Formula, Theory, Remark, Result
cyclo[CCHCH(O)CHCHCH]* + * → cyclo[CCH(O)CHCCHCH]* + H* over W(110), r2SCAN+rVV10//rev-vdW-DF2, the same calculation in rev-vdW-DF2 missed its lab check, "E_TS − E_IS, with the adsorbed reactant as initial state 1.16 eV"
transfer of one hydrogen atom from adsorbed CH3NH2 to the Mo/N-terminated β-Mo2N(001) surface to leave adsorbed CH3NH, optB88-vdW//rev-vdW-DF2, not checked against measurements, reaction energy at infinite separation of the adsorbed species -0.15 eV